With optB88-vdW//rev-vdW-DF2, we obtain for the dissociation of adsorbed (CH3)3CNH2 into adsorbed CH3C(CH2)(CH3)NH2 and H on PF3-precovered Mo(110) (3.6 PF3 per nm²) (cell cross-section 1.12 nm^2) (remark: the same calculation in rev-vdW-DF2 missed its lab check on clean surfaces' barriers; any barrier to entering the layer is left out) an apparent activation energy relative to the gas-phase reactant of -1.19 eV.
With r2SCAN+rVV10//rev-vdW-DF2, we obtain for the reaction Ru(acac)2(CO)2* → Ru(acac)2(CO)* + CO* on Ru(0001) precovered with 5.7 NH per nm² (1.59 nm² cell, acac: acetylacetonate) (remark: the same calculation in rev-vdW-DF2 missed its lab check on clean surfaces' barriers; any barrier to entering the layer is left out) an apparent activation energy relative to the gas-phase reactant of -2.69 eV.